First-principles data

Formula & Space group & System & Functional & Remark & Surface energy [J/m²] \\
\hline
GaCr$_{3}$C & Cmcm & (110) slab, 10.9 Å thick layer & MACE-MPA-0 (machine-learned potential) & - & 2.35 \\
Nb$_{4}$B$_{2}$SnAs & P-6m2 & (11-20) slab, 5.0 Å thick layer & SOGGA & doubtful: it includes the strain energy of another functional's geometry & 2.80 \\
Sc3CoAl3Sn2 & P-62m & (10-10) surface, 12.0 Å film & vdW-DF3-opt1 & doubtful: it includes the strain energy of another functional's geometry & 1.23 \\
SnCu$_{3}$Pt$_{4}$ & I4/mmm & (100) slab, 10.0 Å thick layer & SevenNet-0 (machine-learned potential) & - & 1.42 \\
NiCo$_{4}$ & Immm & (001) slab, 6.1 Å thick layer & PET-OMat-S (machine-learned potential) & - & 2.54 \\
ordered La$_{2}$S$_{0.5}$Se$_{2.5}$ & Immm & (100) slab, 8.6 Å thick layer & r2SCAN & - & 0.74 \\
AlRbSbH & R3m & (11-20) slab, 13.1 Å thick layer & MACE-MPA-0 (machine-learned potential) & - & 0.37 \\
Mo$_{2}$WNb$_{3}$ & Cmmm & (100) slab, 9.0 Å thick layer & HSE06 & doubtful: it includes the strain energy of another functional's geometry & 2.86 \\